ZnO:Hf (P6₃mc) with [Hf] = 8.8×10²⁰ cm⁻³ (2.08% of Zn sites), periodic dopant array, charge state q = 0, cell fixed to the undoped r2SCAN lattice, local symmetry 3m / r²SCAN (remark: not checked against measurements) / average first-shell distance around hafnium: 1.961 Å / shortest nearest-neighbour bond length at the hafnium atom: 1.959 Å / largest distance from Hf to a nearest neighbor: 1.965 Å / displacement of the Hf atom from its ideal lattice site: 0.06 Å / mean undoped-host bond length at the substitution site: 1.973 Å